First-principles data

Crystal & Space group & Method & Result \\
\hline
ZrTiNi & Pnma & DFT (r2SCAN) & 4d-projected electron count per Zr site in the occupied bands 3.2; normalized first moment of the occupied Zr 4d projected density of states about E$_F$ -1.84 eV; 3d-projected electron count per Ti site in the occupied bands 2.9; normalized first moment of the occupied Ti 3d projected density of states about E$_F$ -1.76 eV; 3d-projected electron count per Ni site in the occupied bands 8.7; normalized first moment of the occupied Ni 3d projected density of states about E$_F$ -2.67 eV \\
Pd2Si3 & P63/mmc & DFT (r2SCAN) & 4d-projected electron count per Pd site in the occupied bands 9.2; normalized first moment of the occupied Pd 4d projected density of states about E$_F$ -4.78 eV; 3p-projected electron count per Si site in the occupied bands 2.7; normalized first moment of the occupied Si 3p projected density of states about E$_F$ -4.28 eV \\
Ca$_2$BiVO$_6$ & Cmc2$_1$ & DFT (r2SCAN) & 6s-projected electron count per Bi site in the occupied bands 1.7; occupied Bi 6s band centre relative to the VBM -7.88 eV; 6p-projected electron count per Bi site in the occupied bands 1.4; occupied Bi 6p band centre relative to the VBM -3.16 eV; 3d-projected electron count per V site in the occupied bands 3.0; occupied V 3d band centre relative to the VBM -3.79 eV \\
MnCrTiO6 & P42nm & r²SCAN+U & 2p-projected electron count per O site in the occupied bands 4.9; occupied O 2p band centre relative to the VBM -3.41 eV \\